r2SCAN meta-GGA gives an O vacancy with added H near the interface of amorphous HfO2 on amorphous InGaZnO4 (5.7 Å into the amorphous HfO2 from interface 1) (remark: one site in one model; a lower structure may be missing; the passivant doesn't stay bonded at the defect; includes a wider rearrangement of the stack; not checked against measurements) a defect passivation energy, H2 molecule reference, mid-gap Fermi level of amorphous InGaZnO4 (negative = energy released) of -1.88 eV.
HSE06 hybrid DFT predicts that an O vacancy with added H near the interface of amorphous SiO2 on amorphous InGaZnO4 (1.3 Å into the amorphous InGaZnO4 from interface 1) (remark: one site in one model; a lower structure may be missing; the passivant doesn't stay bonded at the defect; includes a wider rearrangement of the stack; not checked against measurements) has a defect passivation energy, H2 molecule reference, mid-gap Fermi level of amorphous InGaZnO4 (negative = energy released) of -2.04 eV.
HISS predicts that a Si dangling bond (backed by two Si and one O) with added H near the interface of HfO2/nitrided SiO2 on Si(001) (0.4 Å deep in Si, interface 4, bottom Si(001)/SiO2 interface) (remark: one site in one model; a lower structure may be missing; the same calculation in HSE06 missed its lab check) has an E(products) − E(reactants) for passivation by atom exchange with molecular H2, with ε_F at silicon midgap of -1.45 eV.
HISS gives a near-interface N dangling-bond defect (N bonded to two Si) with additional H in Si2N2O/Si(001) (3.2 Å into the a-Si2N2O from interface 2) (remark: one site in one model; a lower structure may be missing; not checked against measurements) an E(products) − E(reactants) for passivation by atom exchange with molecular H2, with ε_F at silicon midgap of -2.41 eV.